According to DFT-LDA, SnGe$_{2}$Si$_{2}$ (Imm2, no. 44) (remark: doubtful: it includes the strain energy of another functional's geometry) has an energy of formation of 0.08 eV/atom.
At the r2SCAN meta-GGA level, BaSeI (Immm, no. 71) shows an energy of formation of -1.94 eV/atom.